Simulation summary

When an O vacancy (charge +2; 0.2 Å into the amorphous SiO2 from the interface; nearest its centre are Si at 1.6 Å, O at 1.8 Å and O at 1.8 Å) in a stack of SiO₂ film on Si₃N₄ is calculated with PBEsol on HSE06 geometries (remark: atoms' shifts narrowly missed their lab check; one small model of the interface; the defect has rebonded away from its first site), the change in initial-state Si 2p binding energy caused by the defect at one atom 3.1 Å from its centre is 1.26 eV, the change in initial-state O 1s binding energy caused by the defect at one atom 3.2 Å from its centre is 0.74 eV, the change in initial-state O 1s binding energy caused by the defect at one atom 3.4 Å from its centre is 0.74 eV, the change in initial-state Si 2p binding energy caused by the defect at one atom 3.5 Å from its centre is 1.13 eV and the change in initial-state Si 2p binding energy caused by the defect at one atom 3.6 Å from its centre is 1.43 eV. When an N vacancy (charge 0; spin moment 1 μB; 4.2 Å into the amorphous Si3N4 from the interface; nearest its centre are Si at 1.3 Å, Si at 1.7 Å and N at 2.4 Å) in a stack of Si3N4 on Si(111) is calculated with PBEsol on HSE06 geometries (remark: atoms' shifts narrowly missed their lab check; one small model of the interface; atoms move off their sites), the change in initial-state Si 2p binding energy caused by the defect at one atom 1.3 Å from its centre is 0.13 eV, the change in initial-state Si 2p binding energy caused by the defect at one atom 1.7 Å from its centre is -0.15 eV, the change in initial-state N 1s binding energy caused by the defect at one atom 2.4 Å from its centre is 0.00 eV, the initial-state ΔBE(N 1s) due to the defect (avg. of 2 atoms, lower ΔBE of 2 site types 2.6 Å from defect center) is -0.04 eV, the defect-induced initial-state N 1s binding-energy shift for one atom 2.6 Å from the defect center (higher-valued of 2 site types at that distance) is 0.23 eV and the change in initial-state N 1s binding energy caused by the defect at one atom 2.7 Å from its centre is 0.04 eV. We ran PBEsol on HSE06 geometries on interstitial O (charge 0; 0.5 Å into the Si from the interface; nearest its centre are O at 0.0 Å, Si at 1.6 Å and Si at 1.7 Å) in a stack of Si4O5N2 on Si(001) (remark: atoms' shifts narrowly missed their lab check; one small model of the interface) and found that its change in initial-state Si 2p binding energy caused by the defect at one atom 3.5 Å from its centre is 0.07 eV and its mean initial-state Si 2p core-level shift (CLS) in binding energy due to the defect for 2 atoms at 3.6 Å from its centre is 0.01 eV. We ran PBEsol on HSE06 geometries on interstitial H (charge +1; 7.3 Å into the 4H-SiC from the interface; nearest its centre are H at 0.0 Å, C at 1.1 Å and Si at 1.9 Å) in a stack of nitrided SiO2 on 4H-SiC(11-20) (remark: atoms' shifts narrowly missed their lab check; one small model of the interface) and found that its change in initial-state Si 2p binding energy caused by the defect at one atom 2.5 Å from its centre is 0.46 eV, its mean initial-state Si 2p core-level shift (CLS) in binding energy due to the defect for 2 atoms at 2.8 Å from its centre is 0.40 eV, its change in initial-state C 1s binding energy caused by the defect at one atom 2.8 Å from its centre is 0.43 eV, its change in initial-state C 1s binding energy caused by the defect at one atom 2.9 Å from its centre is 0.42 eV, its change in initial-state Si 2p binding energy caused by the defect at one atom 3.0 Å from its centre is 0.97 eV and its mean initial-state C 1s core-level shift (CLS) in binding energy due to the defect for 2 atoms at 3.1 Å from its centre is 0.49 eV. We ran PBEsol on HSE06 geometries on a regular Si-Si bond with added O (charge 0; 1.1 Å into the Si from the interface; nearest its centre are O at 0.2 Å, Si at 1.6 Å and Si at 1.6 Å) in a stack of SiO₂/Si(001) system with nitrogen incorporation (remark: atoms' shifts narrowly missed their lab check; one small model of the interface) and found that its mean initial-state Si 2p core-level shift (CLS) in binding energy due to the defect for 2 atoms at 1.6 Å from its centre is 0.18 eV, its change in initial-state N 1s binding energy caused by the defect at one atom 2.7 Å from its centre is -0.16 eV, its change in initial-state O 1s binding energy caused by the defect at one atom 2.7 Å from its centre is 0.02 eV, its change in initial-state O 1s binding energy caused by the defect at one atom 2.9 Å from its centre is -0.02 eV, its mean initial-state Si 2p core-level shift (CLS) in binding energy due to the defect for 2 atoms at 3.0 Å from its centre is -0.06 eV and its mean initial-state Si 2p core-level shift (CLS) in binding energy due to the defect for 2 atoms at 3.1 Å from its centre is -0.10 eV. We ran PBEsol on HSE06 geometries on interstitial O (charge 0; 0.8 Å into the Si from the Si/SiO2 interface at the channel's upper face; nearest its centre are O at 0.0 Å, Si at 1.6 Å and Si at 1.6 Å) in a stack of HfO₂/SiO₂/(001) Si heterostructure (remark: atoms' shifts narrowly missed their lab check; one small model of the interface) and found that its change in Si 2p binding energy on introducing the defect (initial-state model, single atom, lower in value of 2 kinds of site 1.6 Å from the defect centre) is -0.04 eV, its defect-induced initial-state Si 2p binding-energy shift for one atom 1.6 Å from the defect center (higher-valued of 2 site types at that distance) is 0.42 eV, its change in O 1s binding energy on introducing the defect (initial-state model, single atom, lower in value of 2 kinds of site 2.6 Å from the defect centre) is -0.08 eV, its defect-induced initial-state O 1s binding-energy shift for one atom 2.6 Å from the defect center (higher-valued of 2 site types at that distance) is 0.01 eV, its change in initial-state O 1s binding energy caused by the defect at one atom 3.1 Å from its centre is 0.02 eV and its change in initial-state Si 2p binding energy caused by the defect at one atom 3.1 Å from its centre is -0.21 eV. When a Si dangling bond (backed by two Si and one Ge) (charge 0; spin moment 1 μB; 1.0 Å into the Si0.75Ge0.25 from the interface; nearest its centre are Si at 0.0 Å, Si at 2.3 Å and Si at 2.3 Å) in a stack of nitrided SiO₂ on Si₀.₇₅Ge₀.₂₅(110) biaxially strained to Si is calculated with PBEsol on HSE06 geometries (remark: atoms' shifts narrowly missed their lab check; one small model of the interface), the change in initial-state Si 2p binding energy caused by the defect at one atom 3.7 Å from its centre is 0.05 eV, the change in initial-state O 1s binding energy caused by the defect at one atom 3.7 Å from its centre is -0.01 eV, the mean initial-state Si 2p core-level shift (CLS) in binding energy due to the defect for 2 atoms at 3.8 Å from its centre is -0.01 eV, the mean initial-state Si 2p core-level shift (CLS) in binding energy due to the defect for 4 atoms at 3.9 Å from its centre is -0.01 eV, the change in initial-state O 1s binding energy caused by the defect at one atom 4.1 Å from its centre is -0.01 eV and the change in initial-state O 1s binding energy caused by the defect at one atom 4.2 Å from its centre is -0.02 eV. When an N vacancy (charge +3; 1.2 Å into the amorphous Si3N4 from the interface at the metal face (0001) of Al0.25Ga0.75N; nearest its centre are Si at 2.1 Å, Ga at 2.3 Å and N at 2.5 Å) in a stack of Si₃N₄/Al₀.₂₅Ga₀.₇₅N (polar faces) is calculated with PBEsol on HSE06 geometries (remark: atoms' shifts narrowly missed their lab check; one small model of the interface), the defect-induced initial-state Si 2p binding-energy shift for one atom 3.3 Å from the defect center (higher-valued of 2 site types at that distance) is 1.45 eV, the change in initial-state N 1s binding energy caused by the defect at one atom 3.5 Å from its centre is 0.81 eV and the change in initial-state Ga 2p binding energy caused by the defect at one atom 3.6 Å from its centre is 1.16 eV. When interstitial H (charge -1; 1.5 Å into the amorphous SiO2 from the interface; nearest its centre are H at 0.0 Å, Si at 1.5 Å and O at 2.3 Å) in a stack of m-HfO₂(001)/a-SiO₂ heterostructure is calculated with PBEsol on HSE06 geometries (remark: atoms' shifts narrowly missed their lab check; one small model of the interface; atoms move off their sites), the change in initial-state Si 2p binding energy caused by the defect at one atom 1.5 Å from its centre is -0.95 eV, the change in initial-state O 1s binding energy caused by the defect at one atom 2.3 Å from its centre is -0.23 eV, the change in initial-state O 1s binding energy caused by the defect at one atom 2.4 Å from its centre is -0.41 eV, the change in O 1s binding energy on introducing the defect (initial-state model, single atom, lower in value of 2 kinds of site 2.5 Å from the defect centre) is -0.38 eV, the defect-induced initial-state O 1s binding-energy shift for one atom 2.5 Å from the defect center (higher-valued of 2 site types at that distance) is -0.26 eV and the change in initial-state O 1s binding energy caused by the defect at one atom 2.6 Å from its centre is -0.24 eV.